{"compound": "Ti₃Mo₅", "space_group": "Cmmm", "method": "r2SCAN+SOC", "density of states within about 0.2 eV of the Fermi level [states/eV per atom]": 1.237}